formula & symmetry & functional & remark & magnetic moment per atom [μB/atom] \\
\hline
SrMg2P2 & P-3m1 & r²SCAN & - & 0.0 \\
Al2IrO6 & P321 & r²SCAN & - & 0.0 \\
TaZr₃Se₈ & R3̄m & r2SCAN+rVV10 & - & 0.0 \\
NaK₂As & P6₃/mmc & r²SCAN & - & 0.0 \\
Be₂Si₂AsP₃ & C2 & r2SCAN+rVV10 & - & 0.0 \\
Cd2Ge2Sb3N & C2 & r²SCAN & - & 0.0 \\
CuP₄S₃Br & P1̄ & r2SCAN+rVV10 & - & 0.0 \\
periclase (MgO) & - & r2SCAN+rVV10 & - & 0.0 \\
GaInAg₂Te₄ & I4̄ & r2SCAN+rVV10 & - & 0.0 \\
La12Ni5Bi & Immm & r²SCAN & - & 0.0 \\
HfRaO₃ & Pm3̄m & r²SCAN & - & 0.0 \\
Ti₄O₅ & I4/m & r2SCAN+U & - & 0.0 \\
HfZnAl & Imma & OFR2 & - & 0.0 \\
SrSnS3 & Pnma & HSE06+D3 & - & 0.0 \\
SnGaFe & Fddd & r²SCAN & - & 0.8 \\
Cd₂MgO₃ & Imm2 & r2SCAN+rVV10 & - & 0.0 \\
NbRuSi & Ima2 & r²SCAN & - & 0.0 \\
ThCr2Si2-type Co₂LaSi₂ & - & r²SCAN & - & 0.0 \\
NiCa₃Ge₃ & C2/m & r²SCAN & - & 0.0 \\
Bi₂NiZr₆ & P6̄2m & r²SCAN & - & 0.0 \\
Bi8Te3 & R-3m & rev-vdW-DF2 & - & 0.0 \\
tetragonal TaNaO₃ & P4/mbm & r²SCAN & - & 0.0 \\
BiCa₂F & P2₁/c & r2SCAN+rVV10 & - & 0.0 \\
CaNi3Zn2 & P6/mmm & r²SCAN & - & 0.0 \\
gamma-Ca2SiO4 & Pnma & r2SCAN+rVV10 & - & 0.0 \\
Cr3GeN & P-421m & r²SCAN & - & 0.0 \\
Bi₂Ag₃K₃ & R3̄m & r2SCAN+rVV10 & - & 0.0 \\
Al₂CaSb₂O₇ & R32 & r²SCAN & - & 0.0 \\
V₂Ni₂O₇ & P2₁/c & r2SCAN+U & the magnetic order is undecided & 0.0 \\
ordered Hg₀.₇₅Zn₀.₂₅Te & I4̄2m & r²SCAN & - & 0.0 \\
RuC₄O₄F₆ & P1̄ & r2SCAN+rVV10 & the magnetic order is undecided & 0.1 \\
AlAcO₃ & Pm3̄m & HSEsol & - & 0.0 \\